Simulation summary

When aqueous [Ga(C6H5O3)(H2O)4]²⁺ (octahedral, singlet, ligand bound by 1 carbonyl O and 1 phenolic O; ligand, in any protonation state: maltolate) is calculated with B3LYP-D4/C-PCM with no outer waters, the bond length from Ga to the ligand's phenolic O is 1.916 Å, the bond length from Ga to the ligand's carbonyl O is 1.971 Å, the r$_{min}$(Ga–O$_{water}$) is 2.012 Å and the longest Ga–water bond distance is 2.047 Å.

We ran r2SCAN-D4/SMD//B3LYP-D4 on the reaction of SiHF$_2$-H with F⁻ in water that breaks the Si–H bond (3 additional explicit water molecules, 1 M etchant, associative mechanism) (remark: this method missed its lab check; no saddle was found, so a constrained structure stands in for it) and found that its G$_{rel}$ of the 1st TS (forming Si–F bond, 25 °C, zero at separated reactants) is 27.8 kJ/mol.

We ran PBEsol on HSE06 geometries on a pair made of Fe at an interstitial site and Ge on a lattice site (Fe$_\text{i}$–Ge$_\text{Si}$) in diamond cubic Si (charge +1, spin 3/2, about Cs symmetry, nucleus: Si with 3 Si at 2.35 Å and 1 Ge at 2.39 Å, 4.62 Å from the atom with the most spin) (remark: the isotropic part lacks core polarization) and found that its A$_{iso}$(²⁹Si) is -2.99 MHz and its silicon-29 dipolar hyperfine coupling constant (A∥ − A$_{iso}$)/2 is -0.63 MHz.

We ran RPBE//rev-vdW-DF2 on the CH$_3$CHCH$_2$* → CH$_3$CHCH* + H* step on the Al-terminated γ-TiAl(110) slab and found that its activation barrier relative to the adsorbed reactant is 0.98 eV and its transition-state energy relative to the gas-phase reactant is 1.06 eV.

We ran PBE0-D3(BJ)//ωB97X-D3(BJ) on Br atom elimination from MgBr$_2$ upon gas-phase electron capture to leave the MgBr⁻ anion (remark: not checked against measurements) and found that its 0 K thermochemical limit for the reaction is 2.42 eV.

We ran r2SCAN+rVV10 on polar orthorhombic (Pca21) ZrO2 with Al on 6.25% of the cation sites and compensating vacancies on 1.56% of the O sites ((001) film at 0% biaxial strain, one quasi-random Zr30Al2O63 cell, uniform polarization reversal with the polar and spacer layers swapping roles) and found that its average displacement of the anions with respect to the cations is 0.420 Å and its average dynamical charge per anion along the switching path is -1.98 e.

When a pair made of H at an interstitial site and an O-for-N substitution (H$_\text{i}$–O$_\text{N}$) in BN (No. 216) (charge 0, atom: B with 1 H at 1.11 Å and 3 N at 1.54 Å, 1.1 Å from the defect) is calculated with HSE06 ΔSCF on r2SCAN geometries (remark: such values missed their lab check, which had only other elements), the B 1s XPS chemical shift relative to the defect-free host is -1.59 eV.

When the isolated neutral Be–Ag diatomic system (lowest electronic state obtained, classical binary collision, repulsive part of the potential only, energy in the centre-of-mass frame) is calculated with scalar-relativistic LDA (remark: not checked against measurements), the MTCS at 100 eV is 2.24 Å², the MTCS at 300 eV is 1.25 Å², the MTCS at 1000 eV is 0.553 Å² and the MTCS at 3000 eV is 0.233 Å².